Calculated properties

Within r2SCAN meta-GGA, Sr2MgRh2 intermetallic in Immm is found to have an avg. Bader charge (Sr) of 1.23 e, an avg. Bader charge (Mg) of 1.30 e and an avg. Bader charge (Rh) of -1.88 e.

NaPb intermetallic in I41/acd was studied in r2SCAN meta-GGA, where its avg. Bader charge (Na) equals 0.79 e and its avg. Bader charge (Pb) equals -0.79 e.

thallium indium gallium iodide (Tl3In4GaI8) in R-3m was studied in r2SCAN+rVV10, where its avg. Bader charge (Tl) equals 0.57 e, its avg. Bader charge (In) equals 0.63 e, its avg. Bader charge (Ga) equals 0.57 e and its avg. Bader charge (I) equals -0.60 e.

Within r2SCAN meta-GGA, MgNiIrIn in F-43m is found to have an avg. Bader charge (Mg) of 1.61 e, an avg. Bader charge (Ni) of -0.36 e, an avg. Bader charge (Ir) of -1.76 e and an avg. Bader charge (In) of 0.51 e.

Within r2SCAN meta-GGA, MoCrPt6 in P4/mmm is found to have an avg. Bader charge (Mo) of 1.29 e, an avg. Bader charge (Cr) of 1.12 e and an avg. Bader charge (Pt) of -0.40 e.

Within r2SCAN meta-GGA, silver copper zirconium sulfide (AgCuZrS3) in Pnma is found to have an avg. Bader charge (Ag) of 0.46 e, an avg. Bader charge (Cu) of 0.45 e, an avg. Bader charge (Zr) of 2.15 e and an avg. Bader charge (S) of -1.02 e.

C14H8N6Ni2 in C2/c was studied in r2SCAN+rVV10, where its avg. Bader charge (Ni) equals 1.06 e, its avg. Bader charge (C) equals 0.39 e, its avg. Bader charge (N) equals -1.39 e and its avg. Bader charge (H) equals 0.10 e.

La2PtSn3 intermetallic in Pmm2 was studied in r2SCAN meta-GGA, where its avg. Bader charge (La) equals 1.53 e, its avg. Bader charge (Pt) equals -1.43 e and its avg. Bader charge (Sn) equals -0.55 e.

Within r2SCAN+rVV10, YbAuBi in P63mc is found to have an avg. Bader charge (Yb) of 1.39 e, an avg. Bader charge (Au) of -1.00 e and an avg. Bader charge (Bi) of -0.39 e.

Within r2SCAN+rVV10, Cs2Cu2NbTe4 in C222 is found to have an avg. Bader charge (Cs) of 0.75 e, an avg. Bader charge (Cu) of 0.17 e, an avg. Bader charge (Nb) of 1.21 e and an avg. Bader charge (Te) of -0.76 e.

Within r2SCAN meta-GGA, Mg2ZrPt intermetallic in F-43m is found to have an avg. Bader charge (Mg) of 1.47 e, an avg. Bader charge (Zr) of 1.18 e and an avg. Bader charge (Pt) of -4.12 e.

CaLa3Ag4 intermetallic in P4/mmm was studied in r2SCAN meta-GGA, where its avg. Bader charge (Ca) equals 1.34 e, its avg. Bader charge (La) equals 1.31 e and its avg. Bader charge (Ag) equals -1.32 e.

Within r2SCAN meta-GGA, rubidium gold oxide (Rb7Au5O2) in Immm is found to have an avg. Bader charge (Rb) of 0.79 e, an avg. Bader charge (Au) of -0.61 e and an avg. Bader charge (O) of -1.24 e.

Within r2SCAN meta-GGA, francium thallium fluoride (FrTlF3) in Fm-3m is found to have an avg. Bader charge (Fr) of 0.94 e, an avg. Bader charge (Tl) of 1.39 e and an avg. Bader charge (F) of -0.78 e.

Within r2SCAN meta-GGA, silver zinc fluoride (AgZnF6) in R-3 is found to have an avg. Bader charge (Ag) of 1.80 e, an avg. Bader charge (Zn) of 1.63 e and an avg. Bader charge (F) of -0.57 e.

Within r2SCAN meta-GGA, TaNbCAs in P-3m1 is found to have an avg. Bader charge (Ta) of 1.61 e, an avg. Bader charge (Nb) of 1.49 e, an avg. Bader charge (C) of -1.94 e and an avg. Bader charge (As) of -1.17 e.

La2Ir2In3 in C2/m was studied in r2SCAN meta-GGA, where its avg. Bader charge (La) equals 1.44 e, its avg. Bader charge (Ir) equals -1.54 e and its avg. Bader charge (In) equals 0.07 e.

Within r2SCAN meta-GGA, RbPHS3 in C2/m is found to have an avg. Bader charge (Rb) of 0.85 e, an avg. Bader charge (P) of 1.40 e, an avg. Bader charge (H) of 0.25 e and an avg. Bader charge (S) of -0.83 e.

CoZn6 in Cmmm was studied in r2SCAN meta-GGA, where its avg. Bader charge (Co) equals -0.29 e and its avg. Bader charge (Zn) equals 0.05 e.

Nb12RuAl3 in Pmmm was studied in r2SCAN meta-GGA, where its avg. Bader charge (Nb) equals 0.21 e, its avg. Bader charge (Ru) equals -1.67 e and its avg. Bader charge (Al) equals -0.28 e.

Within r2SCAN meta-GGA, LaYZn2In2 in P-3m1 is found to have an avg. Bader charge (La) of 1.38 e, an avg. Bader charge (Y) of 1.57 e, an avg. Bader charge (Zn) of -0.55 e and an avg. Bader charge (In) of -0.92 e.

PdCu2Au intermetallic in Fm-3m was studied in r2SCAN meta-GGA, where its avg. Bader charge (Pd) equals -0.20 e, its avg. Bader charge (Cu) equals 0.32 e and its avg. Bader charge (Au) equals -0.43 e.

Within r2SCAN meta-GGA, SrRhPdSn2 intermetallic in I-4m2 is found to have an avg. Bader charge (Sr) of 1.44 e, an avg. Bader charge (Rh) of -0.81 e, an avg. Bader charge (Pd) of -0.73 e and an avg. Bader charge (Sn) of 0.05 e.

Within r2SCAN meta-GGA, Sc5MnCu4 intermetallic in P4/mmm is found to have an avg. Bader charge (Sc) of 1.46 e, an avg. Bader charge (Mn) of -1.22 e and an avg. Bader charge (Cu) of -1.51 e.